| formula | case | method | remark | result |
|---|---|---|---|---|
| Si | chromium–zinc complex (Crᵢ–Zn_Si), charge -1, spin 5/2, about C3v symmetry, nucleus: Si with 4 Si at 2.32 to 2.41 Å and 1 Cr at 2.51 Å, 2.51 Å from the atom with the most spin, mean of 3 alike | PBEsol on HSE06 geometries | - | net spin within the atom's Voronoi cell 0.125 electrons |
| bare Ag(111) substrate | ordered monolayer of the thiol C12H23F3S (R-SH → RS* + ½ H2, R = 12,12,12-trifluorododecyl) | optB88-vdW on rev-vdW-DF2 geometries | this kind of calculation missed its lab check; without the metal adatoms that real thiolates bind | grafting density giving the lowest per-molecule energy (of 3.47, 3.97 and 4.63) 3.47 molecules/nm² |